DFT results

## hexagonal ReS2Se2Zr (space group P-6m2, no. 187), using the WReS2Se2 cell parameters
rev-vdW-DF2 results
density of states within about 0.2 eV of the Fermi level: 0.787 states/eV per atom

## monoclinic Cd4SSeTe2 (space group Pm, no. 6), -1.5% equibiaxial strain in (001)
PW91 results
remark: doubtful: the gap is so narrow that the bands may be crossed or inverted
calculated band gap: 0.13 eV

## orthorhombic AsGaIn3PSb2 (space group Pmm2, no. 25), -3% uniaxial deformation along [001], cell otherwise fixed
DFT (PBEsol) results
mean distance to the nearest neighbour: 2.553 Å
shortest distance from Ga to its first shell of neighbours: 2.514 Å
longest distance from Ga to its first shell of neighbours: 2.594 Å

## tetragonal PtSiZr (space group P4222, no. 93), +1% uniaxial deformation along [100], cell otherwise fixed
DFT (PBE) results
density of states within about 0.4 eV of the Fermi level: 0.663 states/eV per atom

## monoclinic Al6Ga2NP7 (space group Cm, no. 8), shear strain of +4.5% between the [001] and [010] directions
HSE06@PBE results
calculated smallest direct gap: 1.312 eV

## trigonal Al2B3InN6 (space group P3m1, no. 156)
DFT-LDA results
mean electron mass: 0.96 m_e

## trigonal zirconium molybdate (space group P-3m1, no. 164), +1.5% equibiaxial strain in (0001)
PBE+D3(BJ) results
static permittivity: 13.7

## tetragonal BaF2S2Zr (space group P4mm, no. 99)
SevenNet-0 (machine-learned potential) results
energy of formation: -2.41 eV/atom